Calculations on V_O with 2 added H near the a-La$_2$O$_3$/a-SiO$_2$ interface (1.6 Å deep in a-SiO$_2$, measured from interface 1) with HSE06 (remark: one site in one model; a metastable level; the passivant doesn't stay bonded at the defect; its depth differs with its charge; this method missed its lab check) yield a trap energy E$_T$ − E$_V$ for the +2/+1 transition, with respect to the a-La$_2$O$_3$ valence band of 4.53 eV.